DFT results

formula  symmetry  system  functional  theoretical band gap E_g [eV]  lab value
CsNaCaH₄ (cesium sodium calcium hydride)  I4mm  -  ωB97X  8.8  -
Ti-V-Ru compound TiV₂Ru  Immm  -  optB88-vdW  0.0  -
InAl₅AsSb₅  P3m1  -1.5% biaxial strain in the (11-20) plane  HSE06  1.1  -
Sc-Mn-Au compound ScMnAu₄  P4/mmm  -  PBEsol+SOC  0.0  -
kesterite Cu₂ZnSnSe₄  I4̄  at 3 GPa  PBEsol  0.0  Cu2ZnSnSe4 (I-4) at ambient pressure: band gap 1.05 eV (single crystal, electrolyte electroreflectance)
CaMnAs (calcium manganese arsenide)  P4/nmm  -  HSE06+D3(BJ)  0.0  -
Sb₄Se₃  Pnma  at 0.5 GPa  rVV10  0.7  -
MgCdHgZnS4  Pm  -  GW (G0W0@r2SCAN)  2.4  -
ordered ScZn₀.₇₅Mg₀.₂₅  R3̄m  -  HSE06  0.0  -
CaZrCu2  P4/mmm  -  HSE06  0.0  -
O1-NiO₂  P3̄m1  +1.6% uniaxial strain along [1-100], other dimensions held  r2SCAN+D3(BJ)  1.2  -
Y-Co-Al compound YCoAl₂  Cmcm  +1.5% uniaxial strain along [100], other dimensions held  HSE06  0.0  -